DFT results

Compound; Case; Functional; Remark; Result
isolated slab with 8 metal-atom layers built from bulk ferroelectric Pca21 HfO2 in the (101) orientation; 36 Å² surface cell with 3 O chemisorbed on each side in a peroxide configuration, polar along [001]; r2SCAN+rVV10; "not checked against measurements; it may have no barrier to the lower form; only metastable"; "mean bond length of peroxide O bound to 3 cations (at the polarization's negative face) 2.17 Å; mean Bader charge of peroxide O bound to 3 cations (at the polarization's negative face) -0.79 e"
isolated slab with 5 metal-atom layers built from bulk ferroelectric Pca21 ZrO2 in the (111) orientation; 46 Å² surface cell with 4 O chemisorbed on each side in a peroxide configuration, polar along [001]; r2SCAN+rVV10; not checked against measurements; "mean bond length of peroxide O bound to 3 cations (at the polarization's negative face) 2.25 Å; mean Bader charge of peroxide O bound to 3 cations (at the polarization's negative face) -0.75 e"
free-standing (110)-cut membrane of rutile-structured TiO2 (P42/mnm) comprising 4 cationic layers; 2 by 1 cell, top and bottom faces each with 2 × (peroxidic O added) per 38 Å² cell; r2SCAN+rVV10; not checked against measurements; "mean bond length of peroxide O bound to 3 cations (at the surface) 2.12 Å; mean Bader charge of peroxide O bound to 3 cations (at the surface) -0.67 e"
freestanding Hf0.5Zr0.5O2 membrane with (101) faces and 5 cation layers, derived from the tetragonal P42/nmc polymorph; top and bottom each with 4 extra O as peroxide per 45 Å² cell, alternating atomic layers of Hf and Zr, (hkl) in the 3.6 × 3.6 × 5.2 Å setting; r2SCAN+rVV10; "not checked against measurements; it may have no barrier to the lower form; only metastable"; "mean bond length of peroxide O bound to 3 cations (at the face with the higher vacuum level) 2.28 Å; mean Bader charge of peroxide O bound to 3 cations (at the face with the higher vacuum level) -0.71 e"